First-principles data

r2SCAN+rVV10 predicts that RhAsSe (P213, #198) has a volume of 18 Å³/atom.